When BiGaO3 (space group Pcca) is calculated with r²SCAN, the Frohlich mass (hole) is 1.4 m_0 and the electron effective mass in the Fröhlich model is 0.36 m_0.